wurtzite aluminum nitride [P63mc], C_N-C_N pair, charge +3, spin 1/2, about Cs symmetry, nucleus: Al with 3 N at 1.85 to 1.86 Å and 2 C at 2.05 to 2.30 Å, 2.05 Å from the atom with the most spin by DD-PBE0 on HSE06 geometries => aluminum-27 nuclear quadrupole coupling eQV_zz/h 12.9 MHz, spin-up minus spin-down electron count in the atom's Voronoi cell 0.068 electrons
corundum (alumina), C_O-C_O pair, charge -1, spin 1/2, about C1 symmetry, nucleus: Al with 5 O at 1.87 to 2.05 Å and 1 C at 1.92 Å, 2.76 Å from the atom with the most spin by DFT-HSE06 => aluminum-27 nuclear quadrupole coupling eQV_zz/h -9.92 MHz, electric field gradient asymmetry parameter 0.47, spin-up minus spin-down electron count in the atom's Voronoi cell 0.048 electrons, s contribution to the site's PAW-sphere spin magnetisation 0.019 electrons, integrated p spin density inside the atomic PAW sphere 0.020 electrons, Nd↑ − Nd↓ in the atom's PAW sphere 0.006 electrons